First-principles data

Crystal & Symmetry & Method & Heat of formation [eV atom⁻¹] & measured \\
\hline
Eu$_{2}$AuGe$_{3}$ & Fmmm, #69 & DFT (r2SCAN) & -0.7 & - \\
CdAu$_{2}$Br$_{8}$ & C2/c, #15 & r2SCAN+rVV10 & -0.4 & - \\
Ba2Sc2Si2O & I4/mmm & r2SCAN+rVV10 & -1.4 & - \\
Li$_{3}$CmI$_{6}$ & C2, #5 & r2SCAN+rVV10 & -1.4 & - \\
La2CoSnO6 & C2/m & r2SCAN+U & -2.8 & - \\
SrMg2InSn & I4mm & DFT (r2SCAN) & -0.5 & - \\
YPdAgAu & F$\bar{4}$3m, #216 & DFT (r2SCAN) & -0.6 & - \\
titanium monoxide & P$\bar{6}$m2, #187 & r2SCAN+U & -2.5 & TiO (phase not stated): formation enthalpy -519.7 kJ/mol (298 K) \\
V$_{6}$FeCo & P4/mmm, #123 & DFT (r2SCAN) & -0.1 & - \\
CaZn2Ga2 & I4/mmm & DFT (r2SCAN) & -0.4 & - \\
Ba3Y3MgSe8 & R-3m & r2SCAN+rVV10 & -2.1 & - \\
Nb$_{12}$In$_{3}$Si & Pmmm, #47 & DFT (r2SCAN) & -0.1 & - \\